Calculated properties

Compound, System, Theory, Remark, Binding energy E_b of the germanium 3d5/2 level with respect to the vacuum level of the surface without adsorbates (calibrated to one measured line) [eV], Ge 3d5/2 chemical shift referenced to the substrate's own Ge 3d5/2 line [eV], Initial-state contribution to the Ge 3d5/2 core-level shift relative to the substrate peak [eV], ΔBE_final(Ge 3d5/2) vs. substrate peak [eV]
clean Ge(100)-p(2×2) surface with asymmetric dimers, "surface Ge atom (bonded to 3 Ge, and to Hf of the adsorbate; 0.4 Å below the adsorbate-free surface's top heavy atom) beside intact adsorbed HfCp(NMe2)3, coverage 0.78 × 10¹⁴ cm⁻²", r²SCAN ΔSCF on r²SCAN+rVV10 geometries, "its lab check passed, but had no case like this; partly dissociated, with a bond stretched by over 18%; a 3p hole stands in for the 3d one", 33.18, -0.62, -0.60, -0.02